Calculated properties

Crystal; System; Method; Remark; Result
a-InGaZnO (In:Ga:Zn = 3:2:1); "In atom (bonded to 6 O; 3.95 Å from the defect) at an O vacancy holding one H (charge -1; as H on metal; the missing O was bonded to 2 In, 1 Ga and 1 Zn; nearest metals Zn at 1.8 Å, Ga at 2.0 Å, In at 2.2 Å, In at 2.6 Å and In at 3.3 Å)"; LAK on r2SCAN geometries; "such values missed their lab check, which had only other elements; a learned potential made the glass; it may ionize in a larger cell; metals trap two of the electrons, and in HSE06 such forms are almost never as stable as charge +1; includes a lasting rearrangement of the glass"; ¹¹⁵In quadrupolar coupling constant C_Q 146 MHz
amorphous In-Ga-Zn oxide (In:Ga:Zn = 10:1:1); "In atom (bonded to 4 O; to 5 O without the defect; 2.50 Å from the defect) at an O vacancy (charge +2; the missing O was bonded to 3 In; nearest metals In at 1.8 Å, In at 2.4 Å, In at 2.5 Å, In at 3.2 Å and In at 3.3 Å)"; r²SCAN; "such values missed their lab check, which had only other elements; a learned potential made the glass"; "¹¹⁵In quadrupolar coupling constant C_Q -314 MHz; quadrupolar asymmetry 0.54"
a-InZnO (In:Zn = 1:1); "In atom (neighbours O at 2.06, 2.11, 2.14, 2.26 and 2.38 Å; nearest metal In at 3.37 Å; 3.55 Å from the defect) at an O vacancy (charge +2; the missing O was bonded to 4 In; nearest metals In at 2.3 Å, In at 2.5 Å, In at 2.7 Å, In at 2.8 Å and Zn at 3.1 Å)"; r²SCAN; "such values missed their lab check, which had only other elements; a learned potential made the glass; includes a lasting rearrangement of the glass"; "¹¹⁵In quadrupolar coupling constant C_Q 333 MHz; quadrupolar asymmetry 0.74"
amorphous In-Zn oxide (In:Zn = 2:1); "In atom (neighbours O at 2.13, 2.14, 2.18, 2.23 and 2.24 Å; H at 1.95 Å; nearest metal Zn at 3.29 Å; 1.95 Å from the defect) at an O vacancy holding one H (charge -1; as H on metal; the missing O was bonded to 4 In; nearest metals In at 2.0 Å, In at 2.2 Å, In at 2.3 Å, In at 2.6 Å and Zn at 3.5 Å)"; LAK on r2SCAN geometries; "such values missed their lab check, which had only other elements; a learned potential made the glass; it may ionize in a larger cell; metals trap two of the electrons, and in HSE06 such forms are almost never as stable as charge +1"; "¹¹⁵In quadrupolar coupling constant C_Q -174 MHz; quadrupolar asymmetry 0.72"
a-InGaO (In:Ga = 3:1); In atom (bonded to 6 O at 2.10 to 2.27 Å), quenched sample no. 7, free of defects; r2SCAN with semicore states; "such values missed their lab check, which had only other elements; a learned potential made the glass; the sign means little, as η is near 1"; ¹¹⁵In quadrupolar coupling constant C_Q 183 MHz
a-InGaO (In:Ga = 2:1); "In atom (bonded to 5 O; to 4 O without the defect; 3.37 Å from the defect) at interstitial H (charge -1; as H on metal; nearest metals In at 1.7 Å, In at 2.7 Å, In at 2.9 Å, In at 3.3 Å and In at 3.4 Å)"; HSE06 on r2SCAN geometries; "such values missed their lab check, which had only other elements; a learned potential made the glass; usually not the lowest form at this charge; includes a lasting rearrangement of the glass; the sign means little, as η is near 1"; ¹¹⁵In quadrupolar coupling constant C_Q -164 MHz
a-InGaZnO (In:Ga:Zn = 3:1:1); "In atom (bonded to 6 O; to 5 O without the defect; 3.07 Å from the defect) at an O vacancy holding one H (charge +1; as H on metal; the missing O was bonded to 4 In; nearest metals In at 2.1 Å, In at 2.3 Å, In at 2.3 Å, In at 2.5 Å and In at 3.1 Å)"; HSE06 on r2SCAN geometries; "such values missed their lab check, which had only other elements; a learned potential made the glass"; ¹¹⁵In quadrupolar coupling constant C_Q 223 MHz
a-In2O3; "In atom (bonded to 6 O; 3.50 Å from the defect) at an O vacancy (charge 0; the missing O was bonded to 4 In; nearest metals In at 2.0 Å, In at 2.1 Å, In at 2.3 Å, In at 2.8 Å and In at 3.4 Å)"; r²SCAN; "such values missed their lab check, which had only other elements; a learned potential made the glass; the structure isn't a minimum in HSE06; it may ionize in a larger cell"; "¹¹⁵In quadrupolar coupling constant C_Q 122 MHz; quadrupolar asymmetry 0.29"
a-InGaZnO (In:Ga:Zn = 2:1:3); "In atom (neighbours O at 2.01, 2.09, 2.09 and 2.11 Å; nearest metal In at 3.11 Å; 2.25 Å from the defect) at an O vacancy (charge +2; the missing O was bonded to 2 In and 2 Zn; nearest metals Zn at 2.1 Å, In at 2.3 Å, In at 2.3 Å, Zn at 2.4 Å and Zn at 3.5 Å)"; HSE06 on r2SCAN geometries; "such values missed their lab check, which had only other elements; a learned potential made the glass"; "¹¹⁵In quadrupolar coupling constant C_Q 364 MHz; quadrupolar asymmetry 0.78"
a-InGaZnO (In:Ga:Zn = 4:1:1); "In atom (bonded to 5 O; 3.40 Å from the defect) at interstitial H (charge +1; as a hydroxyl; nearest metals Zn at 2.5 Å, In at 2.6 Å, In at 2.6 Å, In at 3.3 Å and Zn at 3.4 Å)"; HSE06 on r2SCAN geometries; "such values missed their lab check, which had only other elements; a learned potential made the glass"; ¹¹⁵In quadrupolar coupling constant C_Q -213 MHz
a-InGaO (In:Ga = 1:2); "In atom (bonded to 6 O; 3.36 Å from the defect) at interstitial H (charge +1; as a hydroxyl; nearest metals Ga at 2.4 Å, Ga at 2.4 Å, Ga at 3.0 Å, Ga at 3.1 Å and In at 3.4 Å)"; r²SCAN; "such values missed their lab check, which had only other elements; a learned potential made the glass"; "¹¹⁵In quadrupolar coupling constant C_Q 194 MHz; quadrupolar asymmetry 0.44"